Simulation summary

crystal & space group & case & theory & calculated band gap [eV] \\
\hline
GdCuO2 & R-3m & (11-20) surface, 3.6 Å thick film & HISS & 4.06 \\